First-principles data

According to HSE06 hybrid DFT, the (112̄0) surface of SrMgAu₂Ge₂ [P3̄m1] (8.9 Å film) (remark: doubtful) has an average DOS within approximately ±0.2 eV of the Fermi level of 0.381 states/eV per atom.
According to r2SCAN meta-GGA, the (100) surface of CaCo2P2 [P4/nmm] (7.7 Å film) has an average DOS within approximately ±0.2 eV of the Fermi level of 0.744 states/eV per atom.
At the BEEF-vdW level, a (112̄0)-oriented slab of YAu₂In (about 9 Å thick (on the ordered crystal's own axes)) shows an average DOS within approximately ±0.2 eV of the Fermi level of 0.674 states/eV per atom.
At the r2SCAN+SOC level, the (100) surface of YCu4Zn2 [I4/mmm] (12.7 Å film) shows an average DOS within approximately ±0.2 eV of the Fermi level of 0.376 states/eV per atom.
According to DFT-LDA, the (11-20) surface of Zr2GaC [R-3m] (6.6 Å film) has an average DOS within approximately ±0.2 eV of the Fermi level of 0.789 states/eV per atom.
At the DFT (PBEsol) level, the (110) surface of Sc₂RhZn [P4/mmm] (9.1 Å film) shows an average DOS within approximately ±0.2 eV of the Fermi level of 0.777 states/eV per atom.
At the DFT (PBEsol) level, the (112̄0) surface of ordered HfAs₀.₅P₀.₅ [R3m] (9.1 Å film) shows an average DOS within approximately ±0.2 eV of the Fermi level of 0.485 states/eV per atom.
According to DFT (PBEsol), W2RuNi [I4/mmm] has an average DOS within approximately ±0.2 eV of the Fermi level of 0.476 states/eV per atom, a ⟨vF⟩ of 6.371 10⁵ m/s, an isotropic shear modulus μ (Hill approximation) of 139.1 GPa, a Hill-averaged Young's modulus of 363.0 GPa, an elastic stiffness constant C11 of 409.9 GPa and an elastic stiffness constant C12 of 297.5 GPa.
According to r2SCAN meta-GGA, the (110) surface of W₅Mo [C2/m] (12.0 Å film) has an average DOS within approximately ±0.2 eV of the Fermi level of 0.665 states/eV per atom.
According to r2SCAN meta-GGA, the (110) surface of Ti4Rh5Al [P4/mmm] (4.1 Å film) has an average DOS within approximately ±0.2 eV of the Fermi level of 0.814 states/eV per atom.
At the DFT-LDA level, a (001) film of Mn4Al3 (about 10 Å thick ({100} on the underlying cubic axes), with Ga for the outermost Al) shows an average DOS within approximately ±0.2 eV of the Fermi level of 1.198 states/eV per atom and a largest local magnetic moment (spin contribution) of 0.000 μ_B.
According to r2SCAN meta-GGA, the (101̄1) surface of Sb₃Te₂ [R3̄m] (10.9 Å film) has an average DOS within approximately ±0.2 eV of the Fermi level of 0.276 states/eV per atom.
According to DFT (PBEsol), MgPt₅Ag₂ [I4/mmm] has an average DOS within approximately ±0.2 eV of the Fermi level of 0.774 states/eV per atom, an isotropic shear modulus μ (Hill approximation) of 66.79 GPa, a Hill-averaged Young's modulus of 180.3 GPa, an elastic stiffness constant C11 of 261.2 GPa, an elastic stiffness constant C12 of 181.7 GPa and an elastic stiffness constant C13 of 165.5 GPa.
At the r2SCAN meta-GGA level, the (112̄0) surface of Hf₃TiBi₂P₂ [P3m1] (3.8 Å film) shows an average DOS within approximately ±0.2 eV of the Fermi level of 0.569 states/eV per atom.
According to r2SCAN+SOC, the (110) surface of ZrAg₅ [C2/m] (11.0 Å film) has an average DOS within approximately ±0.2 eV of the Fermi level of 0.484 states/eV per atom.
According to r2SCAN meta-GGA, the (101) surface of ScCr2Ga4 [I4/mmm] (7.8 Å film) (remark: doubtful) has an average DOS within approximately ±0.2 eV of the Fermi level of 0.493 states/eV per atom and a spin polarisation of the electronic states near the Fermi level of 28.32 %.
According to DFT (PBEsol), the (001) surface of Pb₂RuBiO₆ [P2₁/c] (12.5 Å film) (remark: not the ground state) has an average DOS within approximately ±0.2 eV of the Fermi level of 0.366 states/eV per atom, a spin polarisation of the electronic states near the Fermi level of 7.13 % and a largest local magnetic moment (spin contribution) of 1.364 μ_B.
According to HSE06 hybrid DFT, the (010) surface of TiNbNi [Ima2] (12.1 Å film) has an average DOS within approximately ±0.2 eV of the Fermi level of 0.742 states/eV per atom.
According to HSE06 hybrid DFT, the (100) surface of TiNb5 [Cmmm] (4.6 Å film) has an average DOS within approximately ±0.2 eV of the Fermi level of 1.062 states/eV per atom.
At the r2SCAN meta-GGA level, the (101) surface of SrFe2P2 [I4/mmm] (7.1 Å film) (remark: doubtful) shows an average DOS within approximately ±0.2 eV of the Fermi level of 0.452 states/eV per atom, a spin polarisation of the electronic states near the Fermi level of 28.24 % and a largest local magnetic moment (spin contribution) of 2.368 μ_B.
According to HSE06 hybrid DFT, the (100) surface of MgLaAgSi₂ [I4̄m2] (6.4 Å film) (remark: doubtful) has an average DOS within approximately ±0.2 eV of the Fermi level of 0.438 states/eV per atom.
At the r2SCAN meta-GGA level, the (110) surface of Mg₈In₃ [C2/m] (8.1 Å film) shows an average DOS within approximately ±0.2 eV of the Fermi level of 0.433 states/eV per atom.
According to vdW-DF-cx, the (101̄1) surface of Ta₂N [P3̄1m] (10.0 Å film) has an average DOS within approximately ±0.2 eV of the Fermi level of 0.641 states/eV per atom.
According to vdW-DF-cx, the (11-20) surface of ScAgGe [P-6m2] (4.3 Å film) has an average DOS within approximately ±0.2 eV of the Fermi level of 0.728 states/eV per atom.
At the MVS level, the (101̄0) surface of Ba₂Mg₆Sn₃ [P6̄2m] (7.6 Å film) shows an average DOS within approximately ±0.2 eV of the Fermi level of 0.251 states/eV per atom.
According to r2SCAN meta-GGA, the (101) surface of Pt₃Ga [I4/mcm] (9.0 Å film) has an average DOS within approximately ±0.2 eV of the Fermi level of 0.669 states/eV per atom.
According to r2SCAN+SOC, LaRuIn [P6̄2m] has an average DOS within approximately ±0.2 eV of the Fermi level of 0.692 states/eV per atom.
At the r2SCAN meta-GGA level, the (101̄1) surface of YNi₆Ge₆ [P6/mmm] (11.5 Å film) shows an average DOS within approximately ±0.2 eV of the Fermi level of 0.615 states/eV per atom.
According to vdW-DF3-opt2, the (100) surface of La₂Sc₂BiSb [I4mm] (6.8 Å film) has an average DOS within approximately ±0.2 eV of the Fermi level of 1.692 states/eV per atom.
According to DFT (PBEsol), the (112̄0) surface of Ti₂InN [R3̄m] (9.2 Å film) has an average DOS within approximately ±0.2 eV of the Fermi level of 0.576 states/eV per atom.
At the DFT (PBEsol) level, the (110) surface of Rb₂AcOsO₆ [Fm3̄m] (9.2 Å film) shows an average DOS within approximately ±0.2 eV of the Fermi level of 0.449 states/eV per atom.
At the r2SCAN meta-GGA level, the (101̄0) surface of Mg₅Zn [R32] (4.6 Å film) shows an average DOS within approximately ±0.2 eV of the Fermi level of 0.539 states/eV per atom.